DFT results

DFT (LDA) gives Ag₂Br₆PbSn [Cm, #8] (remark: doubtful: it includes the strain energy of another functional's geometry) an energy of mixing from AgSnBr3 and AgPbBr3 in the P1 structure of 1.083 meV/atom.